Computed values

crystal  symmetry  functional  result
Br6MnRa2  No. 14  r2SCAN+U+rVV10  site-averaged Mn spin moment (incl. induced contributions) 5 Bohr magnetons
Ge3La2PPt4  No. 6  r²SCAN  average La Bader charge 1.65 e; average Pt Bader charge -0.97 e; average Ge Bader charge 0.26 e; average P Bader charge -0.19 e